| crystal | symmetry | theory | result |
|---|---|---|---|
| CaPd$_5$Zr$_4$ | P4/mmm, no. 123 | r2SCAN | ⟨q$_{Bader}$⟩(Ca) 1.35 e; ⟨q$_{Bader}$⟩(Zr) 1.53 e; ⟨q$_{Bader}$⟩(Pd) -1.49 e |
| Au$_2$Ga$_2$SnSr | P$\bar{3}$m1, no. 164 | r2SCAN | ⟨q$_{Bader}$⟩(Sr) 1.42 e; ⟨q$_{Bader}$⟩(Au) -1.07 e; ⟨q$_{Bader}$⟩(Ga) 0.18 e; ⟨q$_{Bader}$⟩(Sn) 0.37 e |
| Ca$_3$MgSn$_2$ | Ibam, no. 72 | r2SCAN | ⟨q$_{Bader}$⟩(Ca) 1.33 e; ⟨q$_{Bader}$⟩(Mg) 1.37 e; ⟨q$_{Bader}$⟩(Sn) -2.69 e |
| Fe$_2$K$_2$Na$_4$O$_5$ | P4$_2$/mnm, no. 136 | r²SCAN+U | ⟨q$_{Bader}$⟩(K) 0.78 e; ⟨q$_{Bader}$⟩(Na) 0.85 e; ⟨q$_{Bader}$⟩(Fe) 1.10 e; ⟨q$_{Bader}$⟩(O) -1.44 e |